Simulation summary

Task: estimate the DFT-PBEsol result for a Co adatom on V(110) (remark: functionals disagree on its spin).
Answer: shortest distance to an V atom at the most stable adsorption site 2.18 Å, height h at the preferred adsorption site, above the top atom of the clean surface 1.59 Å, Bader charge in the ground-state adsorption site -0.64 e and unsigned Hirshfeld spin moment of the adatom in its ground-state adsorption site 0.00 μB